Task: estimate the PBE+U result for Zn2VO4 (Imma).
Answer: magnetic moment 0.00 μB/atom

Q: What does LDA (VWN) give for PtFe5 (Cmmm)?
A: The magnetic moment is 2.28 μB/atom.

Q: What does GGA-PBE give for monoclinic double perovskite Sr2NiTeO6?
A: The magnetic moment is 0.20 μB/atom.

Experiment gives FeB (Pnma) a saturation moment per atom of 0.56 μB (extrapolated to 0 K).
Q: What does GGA-PBEsol give for iron monoboride (FeB) (Pnma)?
A: The magnetic moment is 0.55 μB/atom.

Q: What does r²SCAN give for Sb2RuFeO6 (C2/m) (at 20 GPa) (remark: doubtful)?
A: The magnetic moment is 0.34 μB/atom.

Q: What does HSE give for rock-salt CrN (Fm-3m) (remark: not the ground state)?
A: The magnetic moment is 1.48 μB/atom.

Task: estimate the r²SCAN result for GdB3C3 (R3m).
Answer: magnetic moment 1.00 μB/atom

Task: estimate the PBE+D3(BJ) result for beta-titanium tribromide (biaxially strained by +1.2% in the (0001) plane).
Answer: magnetic moment 0.06 μB/atom